Calculated properties

Compound & System & Method & Remark & Result \\
\hline
the gas-phase abstraction WO2Cl2 + SiH3 → WO2Cl + SiH3Cl & - & transition-state theory with Eckart tunneling on r²SCAN-D4//ωB97X-D3(BJ) & not checked against measurements; overstated, as the saddle lies below the reactants; strong spin-orbit coupling is left out & log₁₀[k$_{∞}$(100 °C)/(cm³ molec⁻¹ s⁻¹)] -12.9; log₁₀[k$_{∞}$(200 °C)/(cm³ molec⁻¹ s⁻¹)] -13.1; log₁₀[k$_{∞}$(300 °C)/(cm³ molec⁻¹ s⁻¹)] -13.1; log₁₀[k$_{∞}$(400 °C)/(cm³ molec⁻¹ s⁻¹)] -13.1 \\
hydrogenated amorphous silicon carbonitride (SiCN:H) with 21% H (modelled as Si46N32C26H28) & reaction Si-H + HF → Si-F + H2 of one molecule with one Si-H bond, at one 1.49 Å bond picked as typical, with the attacked Si bonded to H at 1.49, N at 1.80, C at 1.88 and C at 1.96 Å, and the leaving H to 1 Si, before the molecule comes & r²SCAN+rVV10 & the glass is a bond-switching model & q$_{Bader}$(attacked Si) 2.77 e; Bader charge of the leaving hydrogen -0.67 e \\
gaseous AuMe2⁺ & cation of: dimethylgold & ωB97M-V//ωB97X-D3(BJ) & - & ground state multiplicity M 1 \\
amorphous InGaZnO4 of low density (4.75 g/cm³) & O atom (bonded to 2 In and 1 Zn; 3.10 Å from the defect) at an O vacancy holding two H (charge +2; as one H on metal and a hydroxyl; the missing O was bonded to 2 In and 1 Ga; nearest metals Ga at 1.7 Å, In at 2.0 Å, In at 2.4 Å, Ga at 3.3 Å and Zn at 3.8 Å) & LAK on r²SCAN geometries & such values missed their lab check; a learned potential made the glass & NQCC C_Q for ¹⁷O 4.98 MHz \\
dissociative attachment of a free electron to RuOCl₄ (gas phase, products RuCl₄⁻ and O) & - & ωB97M-V//ωB97X-D3(BJ) & not checked against measurements; unsure, as CCSD(T) disagrees & thermodynamic threshold energy at 0 K -1.36 eV \\
a shorted capacitor of wurtzite Al0.67Sc0.33N (0001) between Pt(111) electrodes & 8 cation planes thick, ordered alloy with zigzag chains of the rarer cation, fcc Pt strained to fit the film, abrupt single-domain model, with 1/3 N added for each outermost cation at its top interface, polarized away from the top interface & spin-polarized r²SCAN+rVV10 on geometries relaxed without spin & not checked against measurements; includes any change in the interface's reconstruction & uncorrected N incorporation energy at the stoichiometric interface, referenced to N$_{2}$ at 0 K 0.77 eV per N added \\
hydroxylated m-HfO$_{2}$($\bar{1}$11) with terminal and bridging OH coverages of 2.3 and 2.3 nm⁻² & I atom (bonded to Hf) of intact adsorbed HfI4, coverage 0.76 per nm² & r²SCAN on r²SCAN+rVV10 geometries & at best metastable, as a reacted form is lower; a bond of the surface opens & Bader charge on I in the ground state -0.57 e; Bader charge of I with the core hole (hole charge included) 0.11 e; increase in the adsorbate's Bader electron population with the core hole (an overestimate of the charge transfer) 0.19 \\
gaseous FeCp(NH2) & name: amido(cyclopentadienyl)iron & ωB97X-D3(BJ) & - & shortest center-to-ligand Fe-C distance 2.229 Å; longest Fe–C distance from the central atom to a ligand 2.331 Å; d(Fe–N) 1.854 Å; ∠(Cp_cent–Fe–N) 176 ° \\
bixbyite In$_{2}$O$_{3}$ & B dopant on an In site (B$_{In}$), C2-symmetric In site, neutral, B relaxed off the site, like an interstitial beside a vacancy & r²SCAN + T-matrix and Boltzmann transport & this method missed its lab check; rough, as it's largely extrapolated to long waves & 300 K lattice thermal conductivity at a defect density of 1E21 cm-3 4.50 W/mK \\
CH$_{3}$CH* dissociation to CH$_{2}$CH* + H* on Si-terminated IrSi(011) (cell axes ordered b < a < c) & - & RPBE//rev-vdW-DF2 & not checked against measurements & reaction energy E$_{rxn}$, non-interacting separate adsorbates 0.20 eV \\
gaseous ZnMe(SMe) & name: (methanethiolato)(methyl)zinc & B2GP-PLYP-D3(BJ)//ωB97X-D3(BJ) & not checked against measurements & IP_vert 8.65 eV; adiabatic IE 8.49 eV \\
isolated slab with 8 metal-atom layers built from bulk ferroelectric Pca21 Hf$_{0.5}$Zr$_{0.5}$O$_{2}$ in the (101) orientation & polar axis c, Hf and Zr in alternate planes, with 2 × (OH⁻ added on the positive face and H⁺ added on the negative face) per 37 Å² cell & r²SCAN+rVV10 & not checked against measurements; it may have no barrier to the lower form; only metastable & mean bond distance from O to its 3 nearest-neighbor cations at the surface the polarization points toward 2.14 Å; mean QTAIM charge of O with 3 nearest-neighbour cations at the polarisation's positive face -1.33 e; mean bond distance to the cation for 1-coordinate OH on the positively polarised face 1.96 Å; mean Bader charge of OH ligands bound to 1 cation on the face at the positive end of the polarization -0.67 e; average M–(μ_2-OH) bond length at the P+ surface 2.22 Å; mean net charge from Bader analysis of OH with 2 cation neighbours on the polarisation's positive face -0.70 e \\